compound  symmetry  system  theory  remark  result  expt.
VPt3  Pm-3m  -  SCAN  -  D(E) averaged from about 0.4 eV below to about 0.4 eV above EF 0.800 states/eV per atom; DOS spin polarization near EF 48.82 %; largest single-site spin moment (m_max) 1.698 Bohr magnetons  VPt3 (phase not stated): ordered moment = 1 μB (for V, 1.7 K, atomically ordered)
NbNi2Si2  Fmmm  -  AM05  -  D(E) averaged from about 0.4 eV below to about 0.4 eV above EF 0.566 states/eV per atom  -
La3Cd2  I4/mmm  -  HSE06  -  D(E) averaged from about 0.4 eV below to about 0.4 eV above EF 0.972 states/eV per atom; highest phonon frequency at q = 0 for the cell used in the calculation 124.5 cm⁻¹  -
Mg4CuAg3Sb4  P-43m  -  HSE06  -  D(E) averaged from about 0.4 eV below to about 0.4 eV above EF 0.099 states/eV per atom  -
W2TiMoSe8  Pmm2  -  r²SCAN  -  D(E) averaged from about 0.4 eV below to about 0.4 eV above EF 0.293 states/eV per atom  -
Ta2TiCo9  P-3m1  +3% biaxial strain in the (0001) plane, other dimensions held  WC  -  D(E) averaged from about 0.4 eV below to about 0.4 eV above EF 1.331 states/eV per atom  -
TiRh2Sn  Fmmm  -  HSE06  -  D(E) averaged from about 0.4 eV below to about 0.4 eV above EF 0.246 states/eV per atom  -
Ni4Mg2In5Sn  P-42m  -  LDA  -  D(E) averaged from about 0.4 eV below to about 0.4 eV above EF 0.473 states/eV per atom; excess enthalpy over a mechanical mixture of P-43m Ni4Mg3In5 and P-43m Ni4In5Sn3 -3.157 meV/atom  -
AlInGa4P2Sb4  Cm  -  r²SCAN  -  D(E) averaged from about 0.4 eV below to about 0.4 eV above EF 0.060 states/eV per atom; highest phonon frequency at q = 0 for the cell used in the calculation 346.7 cm⁻¹; excess enthalpy over a mechanical mixture of P3m1 InGa2PSb2 and P3m1 AlGa2PSb2 0.705 meV/atom  -
ZrTiAgCu  P4mm  -  r²SCAN  -  D(E) averaged from about 0.4 eV below to about 0.4 eV above EF 0.579 states/eV per atom; highest phonon frequency at q = 0 for the cell used in the calculation 271.8 cm⁻¹; excess enthalpy over a mechanical mixture of P4mm Ti2AgCu and P4mm Zr2AgCu 16.16 meV/atom  -
Ti5MoAl2C4  P3m1  -  HSE06  -  D(E) averaged from about 0.4 eV below to about 0.4 eV above EF 0.236 states/eV per atom  -
PtFe2Pd  P4/mmm  -  GGA-PBEsol  -  D(E) averaged from about 0.4 eV below to about 0.4 eV above EF 0.753 states/eV per atom; DOS spin polarization near EF -40.96 %; highest phonon frequency at q = 0 for the cell used in the calculation 264.2 cm⁻¹; largest single-site spin moment (m_max) 2.907 Bohr magnetons  -
La2Fe2Al2C  C2/m  -  HSE06  -  D(E) averaged from about 0.4 eV below to about 0.4 eV above EF 0.362 states/eV per atom  -
Hf2PbAs3  P-4m2  -  HSE06  -  D(E) averaged from about 0.4 eV below to about 0.4 eV above EF 0.359 states/eV per atom  -
TiSe2  Pbcn  (001) in-plane biaxial strain of -1.6%  r²SCAN  doubtful  D(E) averaged from about 0.4 eV below to about 0.4 eV above EF 0.374 states/eV per atom  -
La6N2Se3S  C2  -  HSE06  -  D(E) averaged from about 0.4 eV below to about 0.4 eV above EF 0.343 states/eV per atom  -
Sr4NiPtCu2P4  Imm2  (001) in-plane biaxial strain of +2%  r²SCAN-L  doubtful  D(E) averaged from about 0.4 eV below to about 0.4 eV above EF 0.325 states/eV per atom  -
VHfNbC3  P-3m1  -  LDA  -  D(E) averaged from about 0.4 eV below to about 0.4 eV above EF 0.379 states/eV per atom  -
Sr2Mg2ZnAg3Si4  Cm  -  HISS  -  D(E) averaged from about 0.4 eV below to about 0.4 eV above EF 0.314 states/eV per atom  -
Pt4Zn6LiAu  I4/mmm  -  AM05  -  D(E) averaged from about 0.4 eV below to about 0.4 eV above EF 0.223 states/eV per atom  -
SrMgAg2AlIn  C2/m  -  AM05  -  D(E) averaged from about 0.4 eV below to about 0.4 eV above EF 0.416 states/eV per atom  -
TiFe2In  Fm-3m  -  LDA  -  D(E) averaged from about 0.4 eV below to about 0.4 eV above EF 1.040 states/eV per atom; DOS spin polarization near EF -44.96 %; largest single-site spin moment (m_max) 0.562 Bohr magnetons  -
Ta8Si3C  P422  -  OFR2  -  D(E) averaged from about 0.4 eV below to about 0.4 eV above EF 0.523 states/eV per atom  -
Sc6SnSiO2  Fm-3m  -  LDA  -  D(E) averaged from about 0.4 eV below to about 0.4 eV above EF 0.875 states/eV per atom; highest phonon frequency at q = 0 for the cell used in the calculation 523.9 cm⁻¹  -